Computed values

Calculations on an O atom (bonded to 1 Ga and 3 Zn; 3.86 Å from the defect) at an O vacancy holding one H (charge +1; as H on metal; the missing O was bonded to 2 In and 2 Ga; nearest metals Ga at 1.8 Å, In at 2.1 Å, Ga at 2.3 Å, In at 2.5 Å and In at 3.6 Å) in a-InGaZnO4 (cooling rate 270 K/ps) with HSE06 on r2SCAN geometries (remark: such values missed their lab check; a learned potential made the glass) yield a ¹⁷O quadrupolar coupling constant C_Q of 2.74 MHz.
With DFT-r2SCAN, we obtain for an O atom (bonded to 1 Ga and 2 Zn at 1.82 to 1.96 Å) in amorphous In-Ga-Zn oxide (In:Ga:Zn = 4:2:3) (defect-free, quenched sample 4) (remark: such values missed their lab check; a learned potential made the glass) a ¹⁷O quadrupolar coupling constant C_Q of 5.79 MHz and a quadrupolar asymmetry parameter η_Q of 0.18.
With DFT-r2SCAN, we obtain for an O atom (bonded to 3 In and 1 Zn; 3.36 Å from the defect) at an O vacancy (charge +2; the missing O was bonded to 3 In and 1 Zn; nearest metals In at 2.4 Å, Zn at 2.5 Å, In at 2.6 Å, In at 2.6 Å and In at 3.4 Å) in amorphous oxide with a metal composition of In:Ga:Zn = 2:1:1 (remark: such values missed their lab check; a learned potential made the glass) a ¹⁷O quadrupolar coupling constant C_Q of -2.96 MHz and a quadrupolar asymmetry parameter η_Q of 0.79.